[DFT (r2SCAN)] (10-12)-oriented Sc2HfN3 surface (space group P-3m1, #164): r²SCAN adsorption energy E_ads of molecularly adsorbed NH3 = -0.78 eV
[DFT (r2SCAN)] Al5SnAs3Te (space group Cm), (010) surface: r²SCAN adsorption energy E_ads of molecularly adsorbed NH3 = -1.68 eV
[DFT (r2SCAN)] (331)-oriented Ca2HgGa surface (space group Fm-3m, #225): r²SCAN adsorption energy E_ads of molecularly adsorbed NH3 = -0.84 eV
[DFT (r2SCAN)] (111)-oriented MnAlSi surface (space group P4/nmm, #129): r²SCAN adsorption energy E_ads of molecularly adsorbed NH3 = -0.89 eV
[DFT (r2SCAN)] (20-1)-oriented ThCN surface (space group C2/m, #12): r²SCAN adsorption energy E_ads of molecularly adsorbed NH3 = -0.76 eV